orthorhombic SrCu2O3 (#59) | PBEsol | maximum distance from Sr to its first-shell neighbors: 2.631 angstrom
orthorhombic SrNiPb2 (#63), at p = 4.5 GPa | r²SCAN | maximum distance from Sr to its first-shell neighbors: 3.832 angstrom | relative volume change: -6.981 %
orthorhombic Sr2Cu3O5 (#65), (010) in-plane biaxial strain of -2% | r²SCAN | maximum distance from Sr to its first-shell neighbors: 2.642 angstrom | lattice strain perpendicular to the (010) planes: 1.671 %
orthorhombic SrTaNO2 (#46) | HSE06 | maximum distance from Sr to its first-shell neighbors: 3.139 angstrom